{"formula": "C9H7CrNO3", "sg": "P-1, No. 2", "xc": "hybrid DFT (HSE06)", "theoretical bandgap energy [eV]": 4.05}
{"formula": "NbFeRuGa", "sg": "F-43m, No. 216", "xc": "DFT (r2SCAN)", "theoretical bandgap energy [eV]": 0.13}